Computed values

ordered InP$_{0.2}$As$_{0.8}$(11-20) surface (R3m), 4.3 Å film / PBEsol / surface energy 0.46 J/m²
AgP$_{2}$(001) surface (P2$_{1}$/c), 7.2 Å film / r2SCAN+D4 / electron affinity 5.04 eV
ordered Al$_{0.25}$In$_{0.75}$P (P-43m) / PBEsol / bulk modulus 72 GPa
ZrSeTe (P3m1), sheet, 1 layer / LDA (VWN) / density of states within about 0.2 eV of the Fermi level 0.273 states/eV per atom
Al3PSbAs (Cm) / PBE / formation energy -0.38 eV per atom
HfZrC2 (P4/mmm), (110) surface, 7.0 Å film / PBE / work function 3.91 eV
HfTa$_{2}$ZrNbC$_{5}$(010) surface (Imm2), 4.5 Å film / PBEsol / calculated band gap 0.00 eV
ordered Ta$_{0.25}$Nb$_{0.75}$N (Imm2) / BLYP / density of states within about 0.2 eV of the Fermi level 0.195 states/eV per atom